A surface W atom (bonded to 10 W, and to 2 C of the adsorbate; level with the adsorbate-free surface's top heavy atom; one of 2 alike) beside intact adsorbed pyrrole on clean (110) surface of tungsten (coverage = 0.88/nm2) was studied in RPBE ΔSCF on r2SCAN+rVV10 geometries (remark: its lab check passed, but had no case like this), where its W 4f7/2 core-level binding energy (CLBE, Fermi-level reference, aligned to one measured peak) equals 31.02 eV and its W 4f7/2 chemical shift referenced to the substrate's own W 4f7/2 line equals -0.38 eV.